Calculated properties

r2SCAN ΔSCF run on amorphous InGaZnO₄ quenched at 270 K/ps, O atom (neighbours Ga at 1.93 Å (which has 4 O), Ga at 2.00 Å (6 O), In at 2.23 Å (5 O), In at 2.55 Å (5 O); 2.48 Å from the defect) at an O vacancy (charge 0; the missing O was bonded to 1 In, 1 Ga and 2 Zn; nearest metals Zn at 1.8 Å, Ga at 1.9 Å, In at 2.0 Å, Zn at 2.5 Å and Zn at 3.7 Å) (remark: not checked against measurements; a learned potential made the glass) finished: O 1s core-level shift (CLS) from the mean O binding energy in the pristine film = -0.44 eV
harmonic transition-state theory on RPBE//rev-vdW-DF2 run on CH₃CH(CH₂)NC(CH₂)NC(CH₃)CH₃* fragmentation step giving CH₃CH(CH₂)NC(CH₂)N* + CH₃CCH₃* on a NiSi(111) slab with an Ni/Si mixed termination finished: log10 kb (s⁻¹ per site, unit coverages) at 300 °C = 6.1
r²SCAN run on amorphous In-Ga-Zn oxide (In:Ga:Zn = 3:1:1), O atom (bonded to 4 In; 3.29 Å from the defect) at interstitial H (charge -1; as a hydroxyl; nearest metals In at 2.6 Å, In at 2.6 Å, In at 3.2 Å, Ga at 3.3 Å and Zn at 3.7 Å) (remark: such values missed their lab check; a learned potential made the glass; metals trap two of the electrons, and in HSE06 such forms are almost never as stable as charge +1) finished: ¹⁷O QCC (C_Q) = 1.85 MHz, asymmetry parameter η of the electric field gradient tensor = 0.89
RPBE//r2SCAN+rVV10 run on (0001) surface of β-Si₃N₄ covered by 6.0 NH₂ and 6.0 NH per nm², reaction N-Ti(NMe2)3* + NH3 → N-Ti(NH2)(NMe2)2* + HNMe2 (co-reactant's ligand exchange; following N-H* + Ti(NMe2)4 → N-Ti(NMe2)3* + HNMe2; the grafted Ti is bonded to one NH of the surface), A = 1.50 nm² per surface cell (remark: not checked against measurements; includes a rearrangement after desorption) finished: desorption energy of the gaseous product = -1.14 eV
RPBE run on Rh_4 cluster adsorbed on Mo(110), minimum-energy configuration found, non-reacted with the surface (remark: the same calculation in r2SCAN+rVV10 missed its lab check) finished: average adatom–adatom binding energy per atom of the cluster, isolated-adatom reference (positive = attractive) = 0.08 eV, detachment energy of one atom to an isolated adatom = 0.19 eV, energy per atom relative to the bulk metal = -0.54 eV, energy released per atom on forming the adsorbed cluster from free gas-phase atoms (positive if exothermic) = 5.53 eV, E_2 + E_2 − EN (adsorbed clusters, N the total number of atoms) = 0.33 eV
r2SCAN on r2SCAN+rVV10 geometries run on bare NiAl(110), C atom (bonded to O and Cr; one of 4 alike) of intact adsorbed Cr(CO)6, coverage 1.08 per nm² (remark: at best metastable, as a reacted form is lower) finished: Q_Bader of C (ground state) = 0.86 e, final-state Bader charge of C, including the core-hole charge = 0.24 e, Bader electron gain ΔN of the adsorbate in response to core ionization (overestimates the transferred charge) = 0.97, initial-state C 1s CLS range over like atoms (max − min) = 0.11 eV
RPBE//r2SCAN+rVV10 run on amorphous SiO₂ (4.1 OH/nm²), etch step (*O)2SiF(OH) + HF(g) + HF(g) → (*O)SiF2(OH) + *OH + HF(g) (HF breaking the Si-O back bond, with a second HF as the proton's relay), one Si at the site coordinated before the step to F at 1.59 Å and O at 1.59, 1.61 and 1.63 Å, 1.45 nm² simulation cell (remark: not checked against measurements; a better way to the gas may need less; one patch of a glass that a learned potential made; one site of one small amorphous model; the reference surface relaxed to a lower form; the surface is metastable, as it has a lower form) finished: product desorption energy = 0.35 eV
PBEsol on HSE06 geometries run on amorphous InGaZn₄O₇ with an amorphous HfO₂ overlayer, model's 3 O atoms bonded to two Zn, one Hf and one In in the amorphous InGaZn4O7 in a stack (remark: atoms' shifts narrowly missed their lab check; one small model of the interface) finished: site-averaged O 1s XPS binding energy shift from the mean peak position inside the amorphous InGaZn₄O₇ (initial-state approximation) = -0.58 eV, minimum initial-state O 1s core-level shift relative to the mean line inside the amorphous InGaZn₄O₇ = -0.94 eV, upper end of the range of initial-state O 1s binding-energy shifts from the average line inside the a-InGaZn₄O₇ = 0.06 eV
LAK on r2SCAN geometries run on amorphous oxide of In and Ga in the atomic ratio 1:2, O atom (bonded to 2 In and 2 Ga; 3.71 Å from the defect) at interstitial H (charge +1; as a hydroxyl; nearest metals Ga at 2.4 Å, Ga at 2.4 Å, Ga at 2.7 Å, Ga at 2.8 Å and Ga at 3.0 Å) (remark: such values missed their lab check; a learned potential made the glass; includes a lasting rearrangement of the glass; the sign means little, as η is near 1) finished: ¹⁷O QCC (C_Q) = 1.92 MHz
r²SCAN run on interstitial H in amorphous In-Ga-Zn oxide (In:Ga:Zn = 2:3:1), charge -1, with H bonded to Ga at 1.64 Å, In at 1.90 Å, and 2.61 Å from the nearest O (remark: a learned potential made the glass; this method's wavenumbers just missed their lab check) finished: frequency of the highest harmonic H mode = 1760 cm⁻¹, net charge on H by Bader partitioning = -0.46 e
r2SCAN (VASP) run on Ge (germanium) (P6₃/mmc, no. 194), Te on Ge's site at the I3 (T2) stacking fault on (0001), charge state 0 (remark: not checked against measurements; the charge may not stay on the guest; a lower structure may be missing) finished: E_seg at the site nearest the fault plane, negative for binding = 0.121 eV, E_seg at the most stable site near the fault, negative for binding = 0.038 eV, change in fault energy per 1% of sites, estimated for a dilute random solid solution = 6.2 mJ/m²
scalar-relativistic r2SCAN run on isolated C⁰–I⁰ atom pair, projectile: C, target: I at rest, energy: lab frame, scattering: classical, potential: repulsive part, state: lowest found (remark: not checked against measurements) finished: nuclear stopping power per unit atomic number density at 109 eV = 53.3 eV Å², nuclear stopping power per unit atomic number density at 328 eV = 89.1 eV Å², nuclear stopping power per unit atomic number density at 1095 eV = 139 eV Å², nuclear stopping power per unit atomic number density at 3284 eV = 179 eV Å²
r2SCAN with half a core hole run on amorphous In-Ga-Zn oxide (In:Ga:Zn = 2:1:2), O atom (of a hydroxyl; neighbours In at 2.12 Å (which has 6 O), Zn at 2.15 Å (5 O), In at 2.34 Å (6 O); H at 1.005 Å; 1.0 Å from the defect) at interstitial H (charge +1; as a hydroxyl; nearest metals In at 2.5 Å, In at 2.7 Å, In at 2.8 Å, Zn at 2.8 Å and In at 2.9 Å), 1 eV broadening, energy scale calibrated to ZnO's measured peak (remark: not checked against measurements; a learned potential made the glass; includes a lasting rearrangement of the glass) finished: O K-edge absorption intensity at the top of peak 1 of 3 (as a cross section) = 0.67 Mb, σ_peak (O K-edge, 2nd of 3 peaks) = 0.79 Mb, oxygen K-edge X-ray absorption cross section at peak 3 of 3 = 1.17 Mb
CCSD(T)//PBE0-D3(BJ) run on gas-phase reaction InMe3 + HF → InMe2F + CH4 (remark: not checked against measurements) finished: ΔrH(298 K) = -110.1 kJ mol⁻¹
HSE06 run on interstitial H near the a-Al₂O₃/a-InGaZnO₄ interface, 6.5 Å from interface 2 in a-InGaZnO₄, bonded to 1 O for q = +1 and to 2 Zn for q = -1 (remark: one site in one model) finished: net spin magnetic moment in charge state -1 = 0.00 μ_B, shortest bond distance from the H atom, to a neighbouring Zn, charge state -1 = 1.584 Å, IAO charge of the H atom, charge state -1 = -0.51 e
TASK run on SiO₂ on pseudomorphic Si₀.₇₅Ge₀.₂₅(110) with the in-plane lattice constant of Si, Si dangling bond (backed by three Si, a centre of the Pb family) near the interface, Si₀.₇₅Ge₀.₂₅ side of interface 1, d = 1.0 Å (remark: one site in one model; one charge is only metastable; the same calculation in HSE06 failed its lab check on Si and SiC) finished: +1/0 CTL relative to the Si₀.₇₅Ge₀.₂₅ VBM = -0.45 eV
r²SCAN run on Si (Fd-3m), interstitial W at the 30° Shockley partial, Burgers vector 1/6⟨112⟩, line along ⟨110⟩, glide plane (111), core structure: glide set, with its core atoms paired along the line, one defect per 15.4 Å of line (remark: not checked against measurements) finished: +1/0 charge-state transition energy at the dislocation core, referenced to the bulk valence band edge = 0.19 eV, ε(+1/0) − E_VBM in the bulk = 0.12 eV
r2SCAN + T-matrix and Boltzmann transport run on B3 aluminum arsenide, fluorine on the arsenic site (F_As), 1E20 defects/cm3 of charge +2, F relaxes away from the ideal site, no phonon scattering by carriers, single-mode RTA, 300 K (remark: this method missed its lab check on dopants that give free carriers; the defect's scattering is probably a little low) finished: upper cutoff frequency for 50% of the cumulative phonon thermal conductivity = 1.3 THz, phonon mean free path Λ corresponding to a normalized cumulative thermal conductivity of 50% = 350 nm
r2SCAN+rVV10 run on clean Pt(111) surface, reaction HfCl4 → HfCl3* + Cl* at a full inhibitor layer of butanethiol (bound by BuSH → C4H9S* + ½ H2; 5.4 per nm²), less one molecule per cell,, A = 1.67 nm² per cell (remark: the inhibitors move aside, over an unknown barrier) finished: net Bader charge of the reacting Pt atom at the TS = 0.16 e, net Bader charge of the reacting Hf atom at the TS = 2.31 e, net Bader charge of the reacting Cl atom at the TS = -0.47 e
r²SCAN run on alpha-alumina (R3̄c, no. 167), ruthenium at an interstitial site (Ruᵢ), total magnetic moment 1 μB for q = +1 and 2 μB for q = 0 (remark: the spin is unsure; such barriers missed their lab check, and real ones can be far lower) finished: electron capture barrier from Marcus theory (initial charge state +1) = 0.01 eV, hole capture barrier from Marcus theory (initial charge state 0) = 2.26 eV
HSE06 run on 4H-SiC (P63mc), Fe on Si's site, 4H polytype, charge +2, spin 1, on the hexagonal site of Si, about C3v symmetry, nucleus: Fe with 4 C at 1.91 Å, part of the defect and with the most spin (remark: transition-metal guests' couplings missed their lab check; may be spin-contaminated; the orbital term is left out, and may be large) finished: principal component of the ⁵⁷Fe hyperfine tensor (smallest in absolute value) = -7.52 MHz, ⁵⁷Fe hyperfine principal value of intermediate magnitude = -7.52 MHz, ⁵⁷Fe HFC tensor eigenvalue of greatest magnitude = -7.56 MHz, core contribution to A_iso(⁵⁷Fe) = -46.2 MHz
PBE0-D3(BJ)/SMD//B3LYP-D4 run on reaction of Si(OSiH₃)₂(OH)–OH (model compound for SiO₂) with HF and the H₃O⁺ ion that cleaves the Si–O linkage in water, associative mechanism, not the lowest pathway located, 3 additional explicit waters, preformed etchant complex at 1 mol/L (remark: this method missed its lab check) finished: maximum Gibbs energy rise from the reactants or any minimum to a later transition state at 25 °C = 74.7 kJ mol⁻¹
HISS run on molecular O₂ trapped interstitially in an amorphous In/Ga/Zn oxide, In:Ga:Zn = 1:3:6, at a site next to a void, relaxing in charge state 0 to triplet O₂ with one O–Zn bond of 2.32 Å and the other O not bonded to any metal (remark: a learned potential made the glass; not checked against measurements, and a related check on crystals missed; one site in one model; includes a lasting rearrangement of the glass) finished: effective electron–electron correlation energy U = 0.59 eV
ωB97M-V//ωB97X-D3(BJ) run on gaseous YCl3(OH2), name: aquatrichloroyttrium finished: Cl(3p) character of the hole left by vertical ionisation = 99 %, r_rms of the orbital vacated on vertical ionisation = 2.6 Å
r2SCAN+rVV10 run on TiCl4 adsorbed on fluorinated monoclinic HfO2(001), with 7.6 bridging F per nm², coverage 0.95 per nm², intact (remark: one of several forms of this termination; the surface is metastable, as it has a lower form) finished: total Bader charge summed over the adsorbate atoms, net of nuclear charge = -0.04 e, adsorbate-induced shift of the vacuum level = 0.33 eV
LAK on r2SCAN geometries run on amorphous mixed oxide of indium, gallium and zinc in the atomic proportions 1:2:1, Ga atom (neighbours O at 1.85, 1.85 and 1.86 Å; nearest metal Zn at 3.06 Å; 1.83 Å from the defect) with the most spin in its sphere at an O vacancy (charge +1; the missing O was bonded to 1 In, 2 Ga and 1 Zn; nearest metals Ga at 1.8 Å, In at 2.4 Å, Ga at 2.4 Å, Zn at 2.4 Å and Ga at 3.5 Å) (remark: not checked against measurements; a learned potential made the glass; the isotropic part lacks core polarization; this form is never the stable one in HSE06) finished: Ga-69 isotropic HFCC = 2160 MHz, gallium-69 principal hyperfine value of least magnitude = 2084 MHz, intermediate-magnitude principal value of the ⁶⁹Ga hyperfine tensor = 2085 MHz, principal ⁶⁹Ga hyperfine coupling constant of largest magnitude = 2311 MHz
GGA-PBEsol run on zinc blende AlN with Y on 4.17% of the cation sites, stress-free, one quasi-random Al46Y2N48 cell (remark: not checked against measurements) finished: lattice constant a = 4.412 Å
ωB97M-V/C-PCM//B3LYP-D4 with no outer waters run on aqueous complex formation ([Zn(H₂O)₆]^2+ + NCS^- = [Zn(NCS)(H₂O)₅]^+ + H₂O), ligand, in any protonation state: thiocyanate (remark: the same calculation in ωB97M-V/SMD missed its lab check) finished: log10 K_assoc at T = 25 °C = 5.5
B2GP-PLYP-D3(BJ)//ωB97X-D3(BJ) run on gas-phase dissociation PtMe3(OH) → PtMe2(OH) + CH3 (remark: not checked against measurements) finished: energy required to break the bond at T = 0 K = 2.19 eV
r²SCAN run on interstitial H in a stack of amorphous Ta2O5 between TiN(001) electrodes with 5.2 more O per nm², 10.4 Å from the electrode's outer plane at interface 2, in the amorphous Ta2O5, 8.6×10¹³ per cm² (remark: one site in one model; includes a wider rearrangement of the stack; only one void was searched; not checked against measurements) finished: E_f at the electrode's EF (H₂ molecule reference) = -0.11 eV
CCSD(T)//ωB97X-D3(BJ) run on gaseous Rh(CO)(NO), name: carbonyl(nitrosyl)rhodium (remark: not checked against measurements; spin-contaminated) finished: IE_v = 8.82 eV
PBE0-D3(BJ) run on the gas-phase reaction Al(N(CH3)2)2(MeCp) → Al(cyclo[C(CH2)CHCHCHCH])(N(CH3)2) + HN(CH3)2 (remark: not checked against measurements) finished: heat of reaction, ΔH, at 298 K = 223.0 kJ mol⁻¹, ΔrS at 298 K, 1 bar = 169 J/(mol K)